Calculated properties

formula	space group	system	functional	remark	result
m-ZrO$_{2}$	-	pair made of a chlorine atom occupying an oxygen lattice site and a tantalum atom occupying a zirconium lattice site, charge 0, spin 1, on the O site with 3 Zr at a mean 2.09 Å, about C1 symmetry, nucleus: Cl with 1 Ta at 2.36 Å, 2 Zr at 2.44 to 2.61 Å and 3 O at 2.65 to 2.71 Å, part of the defect, 2.36 Å from the atom with the most spin	HSE	-	net spin on the atom (in its Voronoi cell) 0.056 electrons; net s spin on the atom (in its PAW sphere) -0.001 electrons; net p spin on the atom (in its PAW sphere) -0.010 electrons; net d spin on the atom (in its PAW sphere) 0.019 electrons
ordered Hf$_{0.5}$Zr$_{0.5}$O$_{2}$	#7	pair made of a lanthanum atom occupying a zirconium lattice site and a strontium atom occupying a hafnium lattice site, polar orthorhombic phase, Hf and Zr in alternate (001) planes, charge 0, spin 1/2, about C1 symmetry, nucleus: La with 8 O at 2.20 to 2.91 Å, part of the defect, 4.7 Å from the atom with the most spin	HSE	the defect's images may have set the spin's place	net spin on the atom (in its Voronoi cell) 0.007 electrons; net s spin on the atom (in its PAW sphere) 0.001 electrons; net p spin on the atom (in its PAW sphere) 0.005 electrons; net f spin on the atom (in its PAW sphere) 0.001 electrons
zinc-blende GaAs	-	zirconium atom occupying a gallium lattice site, charge 0, spin 1/2, about D2 symmetry, nucleus: Ga with 4 As at 2.44 to 2.45 Å, 8.04 Å from the atom with the most spin, mean of 4 alike	PBEsol on HSE06 geometries	-	net spin on the atom (in its Voronoi cell) 0.002 electrons
diamond cubic Si	Fd-3m	Ga on Si's site next to interstitial Mn, charge +1, spin 5/2, about C3v symmetry, nucleus: Mn with 1 Ga at 2.47 Å and 9 Si at 2.52 to 2.82 Å, part of the defect and with the most spin	HSE	-	net spin on the atom (in its Voronoi cell) 4.214 electrons; net s spin on the atom (in its PAW sphere) 0.029 electrons; net p spin on the atom (in its PAW sphere) 0.031 electrons; net d spin on the atom (in its PAW sphere) 4.031 electrons